Simulation summary

## Co1 Cu6 Ni1 (#160)
PET-OMat-S (machine-learned potential) results
V/N: 11.5 Å^3/atom

## Ba3 C3 Ir1 N3 (#176)
HSE06 hybrid DFT results
computed widest DOS gap near the Fermi level E$_{F}$: 1.131 eV
computed highest occupied to lowest unoccupied eigenvalue gap: 1.131 eV

## Mg11 Pt1 Sr1 (#2), neutral Sr$_{\mathrm{Mg}}$ (next to 8 Mg and 2 Pt), 26-atom supercell
r2SCAN meta-GGA results
N(E) within ~0.4 eV of E$_{F}$: 0.464 states/eV per atom

## ordered Ga$_{0.5}$Al$_{0.5}$P(0001) surface (#166), 12.9 Å thick film
r2SCAN meta-GGA results
average nearest-neighbor distance ⟨d$_{NN}$⟩: 2.330 Å
film thickness measured between the outermost atomic centers: 10.36 Å
minimum interatomic distance: 2.286 Å

## As2 Ba2 Ge1 (#14), Sb$_{\mathrm{Ge}}$, site fraction 1/8
PET-OMat-S (machine-learned potential) results
energy of substitution: 0.28 eV

## Al3 V5(100) surface (#139), 7.3 Å thick film
r2SCAN+D3(BJ)-ATM results
workfunction: 4.51 eV

## Ca1 Ga1 La1 Si1 (#38)
r2SCAN+D3(BJ)-ATM results
N(E) within ~0.4 eV of E$_{F}$: 0.453 states/eV per atom

## O6 Ta3 W1 (#146), Hf$_{\mathrm{Ta}}$ (site 3 of 3), site fraction 1/12
DFT (PBEsol) results
N(E) within ~0.4 eV of E$_{F}$: 0.432 states/eV per atom

## Nb2 S6 W1 (#12), isolated sheet, layer count 1
r2SCAN+rVV10+SOC results
remark: doubtful: it includes the strain energy of another functional's geometry
E$_{form}$: -1.01 eV atom⁻¹

## 6R-tantalum diselenide, Au$_{\mathrm{Ta}}$ (site 1 of 2), site fraction 1/8
optB88-vdW results
remark: doubtful: it includes the strain energy of another functional's geometry
energy of substitution: 3.18 eV

## Ga1 Mg4 Sn3 (#123), neutral V$_{\mathrm{Sn}}$ (site 1 of 2), 32-atom supercell, referenced to the pure elements
r2SCAN meta-GGA results
remark: doubtful
E$_{f}$: 0.23 eV

## Ga4 In1 N2 P2 Sb1 (#8)
DFT (PBEsol) results
remark: doubtful
N(E) within ~0.4 eV of E$_{F}$: 0.099 states/eV per atom

## ordered Sn$_{0.5}$Ge$_{0.5}$Te (#26)
DFT-LDA results
remark: doubtful: it includes the strain energy of another functional's geometry
E$_{form}$: -0.13 eV atom⁻¹

## Gd4 O9 Sr3 (#146), neutral Sr$_{\mathrm{i}}$, 32-atom supercell
DFT (PBEsol) results
remark: doubtful
total spin magnetic moment of the cell: 54.12 μ_B
max. atomic spin moment m$_{s}$: 6.791 μ_B

## Ca2RhPt3 (R-3m), neutral Pt vacancy, 24-atom cell, from the pure elements
r2SCAN+D3(BJ)-ATM results
E$_{f}$: 2.72 eV

## B20 PdAl, Na$_{\mathrm{Pd}}$, site fraction 1/16
r2SCAN meta-GGA results
remark: doubtful
energy of substitution: 2.94 eV